{"compound": "wurtzite GaN", "space_group": "P63mc", "system": "Mg on Ga's site next to interstitial F, charge -2, atom: F with 1 Mg at 1.88 Å, 2 Ga at 1.99 Å and 6 N at 2.34 to 2.45 Å, part of the defect", "method": "r2SCAN", "ground-state partial charge on fluorine from Bader analysis [e]": -0.86}
{"compound": "clean TiN(100)", "system": "surface Ti atom (bonded to 5 N, and to F of the adsorbate; 0.1 Å above the adsorbate-free surface's top heavy atom) beside reacted hexafluorobutadiene (split into C4F5 (on Ti) and F (on Ti)), coverage 0.86 per nm²", "method": "r²SCAN+rVV10", "remark": "other products may be lower", "shortest Ti-N bond distance [angstrom]": 2.12, "longest Ti–N bond length [angstrom]": 2.26, "Ti(surface)-F(adsorbate) bond distance [angstrom]": 1.81}
{"compound": "gaseous ZnMe(dmae)", "system": "name: (2-dimethylaminoethoxo)(methyl)zinc", "method": "binary-encounter-Bethe (BEB) theory on Hartree-Fock orbitals with an ωB97M-V threshold", "remark": "not checked against measurements", "total electron ionization cross section at 70 eV [Å²]": 19.0, "total electron ionization cross section at 100 eV [Å²]": 19.0, "total electron ionization cross section at 200 eV [Å²]": 15.8, "total electron ionization cross section at 500 eV [Å²]": 9.76, "total electron ionization cross section at 1000 eV [Å²]": 6.08}
{"compound": "one W atom on free-standing pristine monolayer 1H-MoS2", "method": "HSE06+rVV10 on r²SCAN+rVV10 geometries", "remark": "not checked against measurements; a trap on the path costs more to leave; assumes that the spin changes freely", "through-sheet diffusion barrier from where the atom lands [eV]": 1.10}
{"compound": "Mo_4 on Si(111):CH₃, one CH₃ per outermost Si atom", "system": "lowest form found, unreacted with the surface", "method": "r²SCAN+rVV10", "remark": "this method missed its lab check; an atom lies within the surface; includes the cost of raising sunken adatoms to the surface; rests on an intact structure that is metastable against reacting with the surface", "−E_form per atom of the adsorbed cluster, relative to isolated adatoms (positive = stable) [eV]": 0.28, "reaction energy for cluster(N) → cluster(N−1) + isolated adatom, all adsorbed [eV]": 1.79}
{"compound": "2H-tungsten diselenide", "space_group": "P6₃/mmc, #194", "system": "Si_Se center", "method": "r²SCAN+rVV10 with HSE06 band edges", "remark": "a charge may not be stable", "(-2/-1) double acceptor level above the valence band [eV]": 1.31, "(-2/-1) double acceptor level below the conduction band [eV]": 0.19}
{"compound": "wurtzite AlN doped with 41.7% Gd on the cation sites", "system": "stress-free, one quasi-random Al28Gd20N48 cell, single domain", "method": "r2SCAN", "remark": "the same calculation in r2SCAN+rVV10 missed its lab check", "33 component of the piezoelectric strain tensor d [pm/V]": 18.3, "31 component of the piezoelectric strain tensor d [pm/V]": -8.7, "15 component of the piezoelectric strain tensor d [pm/V]": -7.0, "piezoelectric strain coefficient d33,f of a laterally clamped film, along c [pm/V]": 8.78}
{"compound": "amorphous In-Ga-Zn oxide (In:Ga:Zn = 1:3:2)", "system": "O atom (bonded to 1 Ga and 2 Zn; 3.00 Å from the defect) at an O vacancy holding two H (charge 0; as two H on metals; the missing O was bonded to 2 In and 1 Ga; nearest metals In at 1.8 Å, Ga at 1.8 Å, In at 2.3 Å, Ga at 3.1 Å and Ga at 3.2 Å)", "method": "HSE06 on r²SCAN geometries", "remark": "such values missed their lab check; a learned potential made the glass", "C_Q(¹⁷O) [MHz]": 4.77}
{"compound": "aqueous [MnCl2(OH)(H2O)]⁻", "system": "tetrahedral, sextet", "method": "ωB97M-V/SMD//B3LYP-D4 with no outer waters", "HOMO level [eV]": -8.768, "LUMO level (possibly a diffuse orbital) [eV]": 0.619, "gas-to-solution transfer energy (continuum solvent model) [kJ mol⁻¹]": -286.0, "electric dipole moment with respect to the center of mass [D]": 9.29}
{"compound": "elementary step *SiOC(CF₃)(CHC(CF₃)(O)) → *hfac + *Si over Rh(211)", "system": "hfac: hexafluoroacetylacetonate", "method": "rev-vdW-DF2", "remark": "the barrier may be too low, as DFT didn't follow the whole path", "r(O···Si) of the scissile bond in the transition structure [angstrom]": 2.16, "magnitude of the TS imaginary frequency with the slab atoms held fixed [cm⁻¹]": 16, "Q_ads^TS (Bader, net) [e]": -0.36, "zero-point energy correction to the forward activation energy [eV]": -0.04}
{"compound": "pristine NiSi(010) in the Pnma setting with b as the smallest lattice parameter", "system": "C atom (in CF; bonded to F, and to 2 Si and Ni of the surface) of reacted CF2 (split into CF (on Ni and Si) and F (on Si)), coverage 0.89 per nm²", "method": "RPBE ΔSCF on r²SCAN+rVV10 geometries", "remark": "its lab check passed, but had no case like this; the thin slab distorts; the surface is metastable, as it has a lower form; other products may be lower", "C 1s core-electron binding energy (CEBE) from EF on a scale anchored to one measured line [eV]": 284.35}
{"compound": "Al adatom (single) on Al(111), top layer Al_3Zn in composition", "method": "transition-state theory on r²SCAN+rVV10", "remark": "not checked against measurements; the added element's arrangement is assumed; only a scale, as the barrier is under 3 kT", "hopping rate per path in the easiest direction at 250 °C [s⁻¹]": 2.1e+11, "hopping rate per path in the easiest direction at 400 °C [s⁻¹]": 3.9e+11}